Q: What does HSE give for a substitutional copper impurity at the tin site in rutile SnO2 (charge 0, spin 3/2, about C2v symmetry, nucleus: Cu with 6 O at 1.92 to 2.08 Å, part of the defect and with the most spin) (remark: transition-metal guests' couplings missed their lab check; the ground state is unsure; the orbital term is left out, and may be large)?
A: The dipolar ⁶³Cu hyperfine coupling A_dip (A∥ = A_iso + 2A_dip) is -12.7 MHz.

Q: What does DD-PBE0 on HSE06 geometries give for an interstitial copper atom next to a substitutional calcium impurity at the aluminum site in alpha-Al2O3 (charge +2, spin 1, about C1 symmetry, nucleus: Cu with 6 O at 1.87 to 1.92 Å and 1 Al at 2.27 Å, part of the defect and with the most spin) (remark: transition-metal guests' couplings missed their lab check; the orbital term is left out, and may be large)?
A: The dipolar ⁶³Cu hyperfine coupling A_dip (A∥ = A_iso + 2A_dip) is -9.45 MHz.

Q: What does r²SCAN on HSE06 geometries give for an interstitial copper atom next to a substitutional zirconium impurity at the hafnium site in monoclinic HfO2 [P21/c] (charge +2, spin 1/2, about C1 symmetry, nucleus: Cu with 4 O at 1.90 to 1.91 Å and 2 Hf at 2.55 Å, part of the defect and with the most spin) (remark: transition-metal guests' couplings missed their lab check; the orbital term is left out, and may be large)?
A: The dipolar ⁶³Cu hyperfine coupling A_dip (A∥ = A_iso + 2A_dip) is -226 MHz.

Q: What does HSE give for a substitutional nitrogen impurity at the oxygen site next to a substitutional copper impurity at the zinc site in ZnO (charge -1, spin 1/2, about C3v symmetry, nucleus: Cu with 1 N at 1.87 Å and 3 O at 2.04 Å, part of the defect and with the most spin) (remark: transition-metal guests' couplings missed their lab check; the orbital term is left out, and may be large)?
A: The dipolar ⁶³Cu hyperfine coupling A_dip (A∥ = A_iso + 2A_dip) is 282 MHz.